First-principles data

- methylated a-SiO₂ (SiOCH model) with 2.8 Si-CH₃ and 1.4 OH per nm², reaction C8H18O3P* + H2 → OctPO3H2 + H* at a full inhibitor layer of octylphosphonic acid (bound by OctPO3H2 + OH* → PC8H18O3* + H2O; 0.7 per nm²), 1.45 nm² periodic slab, gas held at 10 Pa: transition-state theory on optB88-vdW//r2SCAN+rVV10 (remark: r2SCAN+rVV10 missed its lab check on layers' densities and losses; crowded by its periodic images; one patch of a glass that a learned potential made; the slab may have a lower form) Arrhenius activation energy referenced to the adsorbed state at 250 °C 1.65 eV, log10 of the forward rate constant from the adsorbed state (s⁻¹) at 250 °C -5.2, log10 of the reverse rate constant in s⁻¹ at 250 °C 8.0, log10 of the reactive sticking probability at 250 °C -16.9